Computed values

Task: estimate the DFT-PBEsol result for cobalt copper silicide (CoCuSi2) [Pmc2_1, #26] ((001) plane strained biaxially by +1.5%).
Answer: unit-cell parameter a 3.373 Å, cell parameter along the b axis 5.742 Å, c lattice constant 5.112 Å, ρ_calc 5.993 g/cm³, average nearest-neighbor distance 2.284 Å and smallest first-neighbour distance of cobalt 2.248 Å

Q: What does revPBE give for hafnium titanium oxide (HfTiO4) [Pc, #7] ((001) plane strained biaxially by +1%)?
A: The me* is 2.40 m0.